Simulation summary

Calculations on Si substituting for Ru at the Σ7 (321)[-111] symmetric tilt grain boundary in CsCl-type RuAl (substituting for Ru 2.2 Å from the boundary plane, one solute atom per 1.00 nm²) with r²SCAN (remark: not checked against measurements) yield an impurity segregation energy with respect to a substitutional lattice site in bulk RuAl (negative if bound) of -0.71 eV. Calculations on the gas-phase dissociative electron attachment e⁻ + TiCl(NMe2) → TiCl⁻ + NMe2 with CCSD(T)//ωB97X-D3(BJ) (remark: not checked against measurements) yield a 0 K thermochemical threshold energy of 2.54 eV.